r2SCAN gives the (112) surface of PdAu6In in I4/mmm a work function of 4.9 eV.
r2SCAN gives Sc5Ti2B8C2H2 in R3m, #160 a net magnetic moment μ of 0.0 μB/atom.